Compound	Space group	System	Method	Remark	Result
tantalum nitride (TaN)	P-62m, hexagonal	Cr impurity, chemical potentials bounded by the elemental phases or spontaneous vacancy formation, competing compounds not considered	PBEsol on r2SCAN geometries	the same calculation in r2SCAN missed its lab check; may not be converged with the cell's size; this route is in doubt	Q (V_Ta mechanism, equilibrium, Ta-rich, from the most stable site) 7.43 eV; equilibrium activation energy for diffusion by the Ta vacancy mechanism, relative to its most stable site (N-rich limit) 4.75 eV
tantalum carbide (TaC)	Fm-3m, cubic	Rh impurity, chemical potentials bounded by the elemental phases or spontaneous vacancy formation, competing compounds not considered	r2SCAN	this method missed its lab check	Q (V_Ta mechanism, equilibrium, Ta-rich, from the most stable site) 6.92 eV; equilibrium activation energy for diffusion by the C vacancy mechanism, relative to its most stable site (Ta-rich limit) 3.58 eV; equilibrium activation energy for diffusion by the Ta vacancy mechanism, relative to its most stable site (C-rich limit) 6.29 eV; Q (V_C mechanism, equilibrium, C-rich, from the most stable site) 5.47 eV